Task: estimate the HSE06@PBE result for a neutral Zn vacancy (site 1 of 2) in BeZn3O4 (I-42m) (32-atom cell).
Answer: calculated gap between filled and empty levels 1.607 eV, net spin moment of the cell 2 μB and largest spin moment on one atom 0.264 μB

Q: What does HSEsol give for a Pb_Ga center (site 3 of 4) in trigonal Ga4Se3S (P3m1, no. 156) (x_Pb = 6.25%) (remark: doubtful: a missing or small moment may come from starting with too little spin, or none)?
A: The calculated gap between filled and empty levels is 0.000 eV, the net spin moment of the cell is 0.000 μB and the largest spin moment on one atom is 0.000 μB.

Task: estimate the LDA result for a neutral V_C center (site 4 of 6) in trigonal SnSi5C6 (P3m1, no. 156) (48-atom host supercell).
Answer: calculated gap between filled and empty levels 0.038 eV

Q: What does rev-vdW-DF2 give for a neutral V_Ge center in orthorhombic GeSi5 (Imm2, no. 44) (30-atom host supercell)?
A: The calculated gap between filled and empty levels is 0.000 eV.

Q: What does HSE03 give for a Sn_Bi center (4-fold site) in a sheet of Bi2OS2 (1 in every 8 substituted)?
A: The calculated gap between filled and empty levels is 0.000 eV.

Q: What does r2SCAN+rVV10 give for a N_O center (site 3 of 5) in orthorhombic magnesium zinc oxide MgZn7O8 (Amm2, no. 38) (x_N = 12.5%)?
A: The calculated gap between filled and empty levels is 0.000 eV.

Task: estimate the r2SCAN result for C substituting for B in CaB6 (Pm-3m) (2.08% C).
Answer: calculated gap between filled and empty levels 0.000 eV

Task: estimate the PBE result for a neutral Ga_In center (site 2 of 3) in monoclinic indium gallium arsenide In3Ga4As7 (Cm, no. 8) (42-atom host supercell).
Answer: calculated gap between filled and empty levels 0.000 eV

Q: What does vdW-DF give for a Hg_In center (3-fold site) in rhombohedral In2CS (R3m, no. 160) (x_Hg = 25%)?
A: The calculated gap between filled and empty levels is 0.000 eV.

Q: What does HSE06@PBE give for monoclinic AsSb3Se3Te3 (Cm, no. 8)?
A: The calculated gap between filled and empty levels is 0.141 eV.

Task: estimate the HSE06 result for a neutral V_As center (site 1 of 3) in trigonal Al4As3Bi (P3m1, no. 156) (32-atom host supercell) (remark: doubtful: the step to a band edge, which was taken from another method's bands, may not hold here).
Answer: calculated gap between filled and empty levels 0.000 eV

Task: estimate the PBEsol result for a N_O center (next to 4 Zn) in trigonal cadmium zinc oxide CdZn2O3 (P3m1, no. 156) (x_N = 16.7%).
Answer: calculated gap between filled and empty levels 0.000 eV

Task: estimate the PBEsol result for a Ge_Ga center (next to 4 N) in trigonal AlGaNP (P3m1, no. 156) (1 in every 8 substituted).
Answer: calculated gap between filled and empty levels 0.000 eV

Q: What does PBE+D3(BJ) give for cubic strontium silicide SrSi2 (P4332, no. 212) (remark: doubtful: the k-points may have missed a band edge, or a crossing of bands)?
A: The calculated gap between filled and empty levels is 0.068 eV.

Q: What does r2SCAN+D3(BJ)-ATM give for a neutral V_Sb center (next to 4 Ga) in orthorhombic indium gallium antimonide InGa3Sb4 (Amm2, no. 38) (32-atom host supercell)?
A: The calculated gap between filled and empty levels is 0.000 eV.

Task: estimate the PBE0 result for N substituting for C (site 1 of 2) in HfC (P63mc) (25% N).
Answer: calculated gap between filled and empty levels 0.000 eV